Simulation summary

Q: What does DFT-r2SCAN give for tetragonal MgSc$_3$Ir$_2$ in P4/mmm, no. 123?
A: The DOS within ~0.4 eV of E$_F$ is 0.468 states/eV per atom.

Q: What does DFT-HSE06 give for Cd substituting for In in Sc3InO2 in Pmmn (1 in 4)?
A: The DOS within ~0.4 eV of E$_F$ is 0.209 states/eV per atom.

Task: estimate the DFT-r2SCAN result for a neutral tin monovacancy (V$_{\mathrm{Sn}}$) in trigonal Ca$_3$PtGa$_3$Sn$_2$ in P31m, no. 157 (27 atoms per supercell).
Answer: mean outward relaxation of the nearest neighbours around the defect -0.058 Å and maximum host-atom displacement 0.161 Å

Q: What does HSE12s give for a neutral zinc monovacancy (V$_{\mathrm{Zn}}$) in tetragonal Sc$_4$Ni$_5$Zn in P4/mmm, no. 123 (40 atoms per supercell)?
A: The DOS within ~0.4 eV of E$_F$ is 0.474 states/eV per atom.

Q: What does DFT-HSE06 give for cadmium at the indium position (Cd$_{\mathrm{In}}$) in hexagonal Mg$_2$Ni$_3$In$_3$ in P6$_3$/mcm, no. 193 (1 out of 12)?
A: The DOS within ~0.4 eV of E$_F$ is 0.291 states/eV per atom.

Task: estimate the DFT (LDA) result for MgHg2SSe2 in Cmc21 (remark: doubtful: it includes the strain energy of another functional's geometry).
Answer: formation energy per atom -0.57 eV per atom

Q: What does HSEsol give for WMoGe4 in P4/mmm?
A: The calculated energy band gap is 0.00 eV.

Q: What does HISS give for monoclinic MnPtRhPd$_6$ in Cm, no. 8 (remark: not the ground state)?
A: The magnetic moment is 0.95 Bohr magnetons per atom.

Task: estimate the PBEsol+DMFT result for tetragonal VSi$_2$ in I4/mmm, no. 139.
Answer: max. long-lived d moment (PM state) 0.167 Bohr magnetons and largest instantaneous d-electron local moment 1.831 Bohr magnetons

Q: What does DFT (LDA) give for gamma-BeCu(1 1 0) surface (d$_{slab}$ = 9.4 Å) (remark: doubtful: it includes the strain energy of another functional's geometry)?
A: The surface energy σ is 2.17 J/m².

Q: What does DFT-r2SCAN give for a neutral Ca interstitial in SrCaO2 in P4/mmm (32-atom cell) (remark: doubtful)?
A: The cell spin magnetic moment is 0.283 Bohr magnetons and the maximum local spin moment is 0.067 Bohr magnetons.

Q: What does SG4 give for monoclinic Au$_6$Ag$_2$Zn$_3$ in C2/m, no. 12?
A: The DOS within ~0.4 eV of E$_F$ is 0.260 states/eV per atom.

Task: estimate the G0W0+BSE result for scheelite SrWO$_4$.
Answer: E$_b$^exc of the direct-exciton ground state 1.808 eV, lowest bright exciton energy 5.657 eV and 589 nm refractive index with excitonic contributions included 1.873
In the lab, SrWO4 (I41/a) shows a refractive index of 1.8765 (scheelite, single crystal, at 808 nm, in the basal plane, minimum deviation prism).

Task: estimate the HSE12s result for hexagonal Sc$_2$Se(10-11) surface in P6$_3$/mmc, no. 194 (d$_{slab}$ = 8.9 Å) (remark: doubtful: it includes the strain energy of another functional's geometry).
Answer: surface energy σ 0.95 J/m²

Q: What does WC give for orthorhombic Nb$_2$CuSi$_2$(1 0 0) surface in Immm, no. 71 (d$_{slab}$ = 3.7 Å)?
A: The DOS within ~0.2 eV of E$_F$ is 1.123 states/eV per atom.

Q: What does DFT-r2SCAN give for the (110) surface of SnSSe in F-43m (9.4 Å film)?
A: The electron affinity (EA) is 5.02 eV.